[HSE06] orthorhombic La5As4Sb [Immm, #71], neutral V_{As} (site 2 of 2), 50-atom supercell: density of states within about 0.4 eV of the Fermi energy = 0.169 states/eV per atom
[HSE06] Mg2LaSi2 [P4/mmm], neutral Si-on-Mg antisite, 40-atom cell: density of states within about 0.4 eV of the Fermi energy = 0.298 states/eV per atom
[PBEsol] monoclinic Ti5Ru6Zn [C2/m, #12], Hf_{Ti} (site 2 of 3), 1 out of 10: density of states within about 0.4 eV of the Fermi energy = 0.515 states/eV per atom
[AM05] tetragonal Ti5TaIr2 [P-4m2, #115], Ru_{Ir}, 1 out of 8: density of states within about 0.4 eV of the Fermi energy = 1.201 states/eV per atom